Simulation summary

According to RPBE//r2SCAN+rVV10, the etch step (*O)2SiF2 + PF3(g) → (*O)SiF3 + *OPF2 (PF3 breaking the Si-O back bond; once the site has reacted with 1 HF) on amorphous SiO2 with 4.1 OH per nm² (at the Si that starts bonded to F at 1.57, F at 1.58, O at 1.60 and O at 1.61 Å, whose 1.61 Å bond breaks, 1.45 nm² cell) (remark: not checked against measurements; one patch of a glass that a learned potential made; one site of one small amorphous model; the surface is metastable, as it has a lower form) has an adsorption energy before reaction (negative if bound) of 0.08 eV, a reaction energy (from the separated reactants to the product) of 0.18 eV and a reaction energy (from the separated reactants to the product, at the best site found) of 0.20 eV.
At the rev-vdW-DF2//r2SCAN+rVV10 level, the reaction H(g) + Cl* → HCl(g) (abstraction by a radical) at a surface Si atom on Cl-terminated Si(001)-(2×1) under +3.0% biaxial strain (lateral cell area of 2.51 nm²) (remark: not checked against measurements) shows an adsorption energy before reaction (negative if bound) of -0.07 eV, a reaction energy (from the separated reactants to the separated products) of -0.50 eV, a reaction energy (from the separated reactants to the adsorbed products, before desorption) of -0.73 eV and a desorption energy of the gaseous product of 0.23 eV.
According to HSE06-D3(BJ)//r2SCAN+rVV10, the reaction SiH3Cl(g) → SiH3* + Cl* (dissociative adsorption) at two bonded surface atoms (bare Ge and bare Ge) on hydrogen-passivated germanium (110) surface outside the reaction site (lateral cell area of 1.36 nm²) (remark: not checked against measurements) has an adsorption energy before reaction (negative if bound) of -0.49 eV and a reaction energy (from the separated reactants to the product) of -1.78 eV.
At the HSE06-D3(BJ)//r2SCAN+rVV10 with a ωB97M-V cluster correction level, the etch step (*N)2(*NH)GeF + HCl(g) → (*N)2GeClF···*NH2 (HCl adding across the Ge-N back bond (to *NH); Ge in place of the reacting Si atom) on (0001) surface of β-Si<sub>3</sub>N<sub>4</sub> terminated by NH<sub>2</sub> (6.0 nm⁻²) and NH (6.0 nm⁻²) (1.50 nm² slab model) (remark: not checked against measurements; a proton is already shared or passed in the adsorbed state) shows an adsorption energy before reaction (negative if bound) of -0.88 eV.
At the rev-vdW-DF2//r2SCAN+rVV10 level, the reaction Mg(C5H5)2(g) + NH2* → NH(MgC5H5)* + C5H6(g) (exchange with a surface group; the two bonds swap partners) at a surface Ga atom on H/GaN(0001), with the reaction site excluded from the H coverage (θ_H = 0.75 ML, neighbouring Ga site occupied by H, cell area 1.05 nm²) (remark: not checked against measurements; the surface rearranged as it relaxed) shows an adsorption energy before reaction (negative if bound) of -1.19 eV, a reaction energy (from the separated reactants to the separated products) of 0.16 eV, a reaction energy (from the separated reactants to the adsorbed products, before desorption) of -0.28 eV and a desorption energy of the gaseous product of 0.44 eV.
According to ωB97M-V//r2SCAN+rVV10, the reaction Ge2H6(g) → GeH3* + GeH3* (dissociative adsorption; GeH3 goes to the Si atom and GeH3 to the Ge atom) at the two atoms of one dimer (bare Si and bare Ge) on otherwise H-passivated Si(001)-2×1 surface (lateral cell area of 2.36 nm²) (remark: not checked against measurements) has an adsorption energy before reaction (negative if bound) of -0.64 eV and a reaction energy (from the separated reactants to the product, at the best site found) of -2.57 eV.
According to ωB97M-V//r2SCAN+rVV10 with a CCSD(T) cluster correction, the reaction Si2H6(g) → SiH3* + SiH3* (dissociative adsorption) at the two atoms of one dimer (bare Si and bare Si) on strained Si<sub>0.75</sub>Ge<sub>0.25</sub>(001)-(2×1):H, lattice-matched in plane to Si (−1.0%), with the reaction site excluded from the H coverage (lateral cell area of 2.36 nm²) (remark: not checked against measurements; one random arrangement of the alloy) has an adsorption energy before reaction (negative if bound) of -0.46 eV and a reaction energy (from the separated reactants to the product) of -2.75 eV.
According to ωB97M-V//r2SCAN+rVV10, the reaction O-H* + Hf(MeCp)2Me(OMe) → O-Hf(MeCp)Me(OMe)* + MeCpH (first ligand exchange) on hydroxylated m-HfO<sub>2</sub>(-111) with 2.3 terminal and 2.3 bridging OH groups per nm² (lateral cell area of 1.31 nm²) (remark: not checked against measurements) has an adsorption energy before reaction (negative if bound) of -1.68 eV, a reaction energy (from the separated reactants to the separated products) of -1.75 eV, a reaction energy (from the separated reactants to the separated products, at the best site found) of -2.29 eV, a reaction energy (from the separated reactants to the adsorbed products, before desorption) of -2.33 eV and a desorption energy of the gaseous product of 0.58 eV.